First-principles data

At the LAK on r2SCAN geometries level, an O atom (bonded to 1 In, 1 Ga and 1 Zn; to 2 In, 1 Ga and 1 Zn without the defect; 2.59 Å from the defect) at an O vacancy holding one H (charge +1; as H on metal; the missing O was bonded to 2 Ga and 1 Zn; nearest metals Ga at 1.7 Å, Zn at 1.8 Å, Ga at 2.8 Å, Zn at 3.4 Å and Ga at 3.7 Å) in amorphous InGaZnO4 of low density (5.24 g/cm³) (remark: such values missed their lab check; a learned potential made the glass; the structure isn't a minimum in HSE06; includes a lasting rearrangement of the glass) shows a ¹⁷O quadrupole coupling constant (C_Q) of 4.73 MHz.

At the LAK on r2SCAN geometries level, an O atom (bonded to 3 Ga; to 2 Ga without the defect; 2.41 Å from the defect) at interstitial H (charge -1; as H on metal; nearest metals Ga at 1.6 Å, Ga at 2.0 Å, Ga at 2.7 Å, Ga at 2.8 Å and Ga at 3.2 Å) in glassy Ga2O3 (remark: such values missed their lab check; a learned potential made the glass; usually not the lowest form at this charge) shows a ¹⁷O quadrupole coupling constant (C_Q) of -3.72 MHz.

According to r2SCAN with semicore states, an O atom (bonded to 2 In and 2 Ga at 1.87 to 2.30 Å) in amorphous InGaZnO_x (In/Ga/Zn molar ratio 2/2/1) (defect-free, melt-quenched sample 5) (remark: such values missed their lab check; a learned potential made the glass) has a ¹⁷O quadrupole coupling constant (C_Q) of -1.78 MHz.

At the LAK on r2SCAN geometries level, an O atom (bonded to 3 In and 1 Zn; to 3 In without the defect; 3.92 Å from the defect) at interstitial H (charge -1; as a hydroxyl; nearest metals Zn at 2.4 Å, Zn at 2.5 Å, In at 2.7 Å, Zn at 2.9 Å and Zn at 3.3 Å) in amorphous InGaZnO_x (In/Ga/Zn molar ratio 5/1/6) (remark: such values missed their lab check; a learned potential made the glass; it may ionize in a larger cell; metals trap two of the electrons, and in HSE06 such forms are almost never as stable as charge +1) shows a ¹⁷O quadrupole coupling constant (C_Q) of 1.99 MHz.